First-principles data

Q: What does DD-r²SCAN give for a H–vacancy defect pair (H(i)–V(Hf)) in monoclinic HfO2 (total magnetization (μB): 1 for q = -2, 0 for q = -3) (remark: one charge is never the lowest (negative U))?
A: The mass-weighted displacement ΔQ between charge states -2 and -3 is 3.62 amu^½ Å and the maximum ionic displacement between the -2 and -3 charge states is 0.57 Å.

Q: What does PBEsol give for Al diffusion along the Σ5 twist grain boundary on the (001) plane of fcc Ir (remark: the same calculation in r2SCAN missed its lab check)?
A: The E_m of the substitutional Al–Ir vacancy pair along [310] is 1.15 eV, the E_m of the substitutional Al–Ir vacancy pair along [-130] is 1.17 eV, the Al interstitial(cy) migration barrier along [310] is 1.29 eV and the Al interstitial(cy) migration barrier along [-130] is 1.26 eV.

Q: What does r²SCAN+rVV10 give for the band of the Si-O stretch of OH bonded to Si (mixed with the motion of the slab's own bonds; the higher in wavenumber of 2 such; 2 modes per cell) at the reacting site before the step O-HfCl3* + glycol → O-HfCl2(OCH2CH2OH)* + HCl (earlier: HfCl4 binds at O-H and loses Cl as HCl) on α-cristobalite SiO2(101) surface with 4.9 single silanol groups per nm² (1.6 nm² per periodic cell) (remark: not checked against measurements)?
A: The surface-normal component of the infrared intensity per cell is 22 km/mol.

Task: estimate the r²SCAN+rVV10 result for Nb_4 cluster on the clean GaAs(110) surface (remark: this method missed its lab check; reactions weren't searched for, so a lower one may exist).
Answer: energy difference E(surface bonds broken) − E(lowest intact form) -2.38 eV

Q: What does r²SCAN+rVV10//rev-vdW-DF2 give for the reaction Sc(MeCp)3* → Sc(MeCp)2* + (MeCp)* on Al/Sc-terminated Al3Sc(111) precovered with 2.0 (MeCp) per nm² (slab cell with a surface area of 2.03 nm²) (remark: the same calculation in rev-vdW-DF2 missed its lab check on clean surfaces' barriers; the surface itself rearranges; the barrier may be too high, as the path starts above the reactants' lowest state; the layer rearranges into a higher form than its reference, and a lower one may exist; no saddle, and the path may rise further)?
A: The maximum energy along the proposed reaction path, relative to the adsorbed reactant is 0.47 eV.

Task: estimate the HSE06 ΔSCF result for an O atom (bonded to 2 Si at 1.61 to 1.62 Å with an angle of 131°; 2.6 Å from the defect's centre; 5.3 Å into the amorphous SiO2 from the interface) at an O dangling bond (backed by one Si) with F in place of the O (charge 0; 5.8 Å into the amorphous SiO2 from the interface) in a stack of SiO2/strained-Si0.75Ge0.25(110) (in-plane lattice constant of Si) (remark: atoms' shifts narrowly missed their lab check; one small model of the interface).
Answer: ΔE_B(O 1s) referenced to the average line position inside the a-SiO2 layer without the defect 0.11 eV

Task: estimate the r²SCAN result for an O atom (bonded to 3 Ga; 3.09 Å from the defect) at an O vacancy (charge 0; the missing O was bonded to 4 Ga; nearest metals Ga at 1.9 Å, Ga at 1.9 Å, Ga at 2.4 Å, Ga at 2.8 Å and Ga at 3.1 Å) in amorphous InGaO_x (In/Ga = 1/5) (remark: not checked against measurements; a learned potential made the glass; includes a lasting rearrangement of the glass; with the core hole its sign may differ).
Answer: O 1s binding energy shift in the initial-state approximation, relative to the O mean in the pristine film -0.27 eV and initial-state contribution to the O 1s binding energy shift, referenced to the same atom with no defect present -0.42 eV

Task: estimate the DD-RSH-CAM result for Si substituting for O (SiO) in zinc indium gallium oxide ZnInGaO4 (R3m, no. 160) (Wyckoff 3a site, coordinated by 1 Zn and 3 In, mean neighbour distance 2.13 Å) (remark: this charge state isn't settled).
Answer: off-centre displacement of the Si atom at charge +6 2.03 Å

Q: What does HSE06 give for interstitial O near the interface of amorphous La2O3 on amorphous SiO2 (4.8 Å into the amorphous SiO2 from interface 2, bonded to 1 O + 1 Si at charge 0, bonded to 2 Si at charge -2) (remark: one site in one model; a metastable level; this method missed its lab check)?
A: The (0/-1) charge transition level above the a-La2O3 VBM is 1.74 eV, the trap level (0/-1) below E_C of a-La2O3 is 2.99 eV, the (0/-1) charge transition level above the a-SiO2 VBM is 3.95 eV and the trap level (0/-1) below E_C of a-SiO2 is 3.53 eV.

Task: estimate the RPBE//r²SCAN+rVV10 result for the ligand transfer O* + COF2 → O-COF* + F*, which hands F to a top Zr atom (originally bonded to 6 O) on ZrO2(-111) (monoclinic phase, bare surface) (1.33 nm² slab cell) (remark: not checked against measurements; a higher saddle may lie on the way; a lower path may exist; the ligand ends on another atom; the saddle covers only a later part of the step; the saddle covers only part of the step).
Answer: barrier height for the reverse reaction 1.49 eV

Q: What does harmonic transition-state theory on rev-vdW-DF2 give for the surface reaction SiHI2_ads → SiHI_ads + I_ads on C54-type TiSi2(131) terminated by both Si and Ti atoms (axis convention a < b < c) (remark: this method missed its lab check on barriers)?
A: The log10(k_f/s⁻¹) at 200 °C is 12.2, the log10(k_f/s⁻¹) at 300 °C is 12.3, the log10(k_f/s⁻¹) at 400 °C is 12.4 and the lg(k_rev/s⁻¹) at 300 °C, site-normalised, unit coverages is 5.9.

Q: What does DLPNO-CCSD(T)/CBS//B3LYP-D4 plus ωB97M-V/SMD solvation give for the aqueous cleavage of the B-O bond of B(OH)2-OSi(OH)3 (a cluster model of borosilicate glass) by HF (no further explicit waters, etchant at 1 mol/L, associative path) (remark: this method missed its lab check; in ωB97M-V/SMD it lies below a neighboring minimum, so is no barrier from that side)?
A: The Gibbs free energy difference ΔG at 25 °C of transition state 1 (B-F formation accompanied by H transfer) with respect to the sum of the isolated reactants is 77.8 kJ mol⁻¹.

Task: estimate the rev-vdW-DF2 result for cyclo[CH(SiI3)CHCHCHCH]/HfSi(210) (Si termination, b < c < a).
Answer: nearest-neighbor distance from adsorbate Si to surface Si 2.44 Å, shortest adsorbate-to-substrate I–Hf bond distance 2.92 Å, shortest adsorbate-to-substrate C–Hf bond distance 2.62 Å, length of the longest I-Si bond within the adsorbed species 2.93 Å, intra-adsorbate Si–C bond length 1.99 Å and maximum C-C bond length within the adsorbate 1.50 Å

Q: What does PBEsol give for the band of the bend of CH bonded to two C and Ru (mixed with the C-C stretch of CH bonded to two C and Ru; the highest in wavenumber of 5 such; 2 modes per cell) at the reacting site after the step O-H* + RuCp2 → O-Ru(C5H5)* + CpH on hydroxylated α-Al2O3(0001), with 15.3 bridging OH per nm² (1.4 nm² cell) (remark: not checked against measurements; the product may have lower forms)?
A: The surface-normal component of the infrared intensity per cell is 0.1 km/mol.

Task: estimate the binary-encounter-Bethe (BEB) theory on G0W0 levels//ωB97X-D3(BJ) result for gaseous Ir(allyl)(CO)2 (name: (allyl)dicarbonyliridium) (remark: not checked against measurements).
Answer: electron collisional ionisation rate coefficient in a Maxwellian plasma with kT_e = 2 eV 9.7e-16 m³/s, electron collisional ionisation rate coefficient in a Maxwellian plasma with kT_e = 3 eV 6.1e-15 m³/s, electron collisional ionisation rate coefficient in a Maxwellian plasma with kT_e = 5 eV 3.3e-14 m³/s and electron collisional ionisation rate coefficient in a Maxwellian plasma with kT_e = 10 eV 1.5e-13 m³/s

Q: What does rev-vdW-DF2 give for atomic H adsorbed on Al/Ir-terminated IrAl(110) precovered with 7.8 CH3 per nm² (slab cell with a surface area of 1.02 nm²)?
A: The net atoms-in-molecules (AIM) charge of the adsorbate is -0.28 e, the change in surface work function after adsorption is -0.08 eV and the maximum harmonic vibrational wavenumber of the adsorbate is 1979 cm⁻¹.

Q: What does optB88-vdW//rev-vdW-DF2 give for Rh(hfac)(CO)2 adsorbed on Rh(211) precovered with 11.2 B per nm² (1.78 nm² cell, hfac: hexafluoroacetylacetonate) (remark: the same calculation in rev-vdW-DF2 missed its lab check on clean surfaces)?
A: The chemisorption or physisorption energy (negative if bound) is -3.25 eV.

Q: What does r²SCAN molecular dynamics give for one impact of a neutral 8 eV He atom on bare W(100) (incident along the normal, on a line that passes 1.87 Å from W at the top and 0.60 Å from W 1.5 Å below the top, slab at 0 K) (remark: one trajectory, not a mean)?
A: The E_kin(reflected He) is 7.27 eV, the final-to-initial energy ratio of scattered He is 90.9 %, the angle of reflection θ_r of He relative to the normal is 26 degrees and the change in flight direction of the He projectile on reflection is 154 degrees.

Q: What does rev-vdW-DF2 on r²SCAN+rVV10 geometries give for one H2 molecule in amorphous ZrSiO4 (remark: not checked against measurements; a learned potential made the glass)?
A: The solution energy at the most stable site (relative to the free gas, negative if bound, median of 5 cells) is -0.04 eV.

Task: estimate the HSE06 on r²SCAN geometries result for Ge (Fd-3m) with Mg on 3.12% of the Ge sites (1.4×10²¹ cm⁻³) (periodic array of neutral dopants, at the undoped r2SCAN lattice, no spin-orbit coupling, conduction band edge taken at L) (remark: not checked against measurements; the band edge that is followed isn't the host's outermost in this method).
Answer: theoretical undoped band-gap energy E_g0 0.733 eV

Q: What does HSE06 give for a vacancy–C defect pair (VN–CN) in beta-Si3N4 (P63/m, no. 176) (3-fold Si-coordinated N site (mean distance 1.73 Å) and 3-fold Si-coordinated N site (mean distance 1.74 Å), total magnetic moment 0 μB for q = 0 and 1 μB for q = -1) (remark: one vibration describes it poorly; such values missed their lab check)?
A: The Huang–Rhys factor on the q = 0 potential energy surface, starting from the q = -1 structure is 41, the effective phonon frequency ħΩ for charge state 0 in the 0/-1 configuration coordinate diagram is 24 meV, the Huang–Rhys factor on the q = -1 potential energy surface, starting from the q = 0 structure is 43, the effective phonon frequency ħΩ for charge state -1 in the 0/-1 configuration coordinate diagram is 33 meV and the PL band width W(0 K) for hole capture by the -1 state is 0.46 eV.

Q: What does PBE0-D3(BJ)/SMD//B3LYP-D4 give for H3PO4-induced splitting of Si(OSiH3)(OH)F-OSiH3 (SiO2 model cluster) at its Si–O bond under aqueous conditions (explicit solvation by 3 further H2O, 1 mol dm⁻³ etchant, by an associative mechanism) (remark: this method missed its lab check; a structure keeps a stray imaginary mode)?
A: The ΔG(INT1, adduct) at 25 °C relative to separated reactants is 30.4 kJ mol⁻¹.

Q: What does r²SCAN+rVV10 give for La/P co-doped tetragonal HfO2 (P42/nmc) with 6.25% La and 6.25% P on the cation sites (zero stress, one Hf28La2P2O64 special quasirandom structure (SQS)) (remark: the tetragonal cell is distorted, and is tetragonal only on average)?
A: The effective coordination number (ECN) of O is 2.9 and the average bond distance of O to its bonded neighbors is 2.057 Å.

Task: estimate the DD-PBE0 on HSE06 geometries result for Ge on Al's site next to Li on Al's site in wurtzite AlN (P63mc) (charge +1, spin 1, about C1 symmetry, nucleus: Ge with 4 N at 1.82 to 1.89 Å, part of the defect, 5.01 Å from the atom with the most spin) (remark: the ground state is unsure).
Answer: ⁷³Ge NQCC (eQV_zz/h) 23.5 MHz and atomic spin population (Voronoi partitioning) 0.000 electrons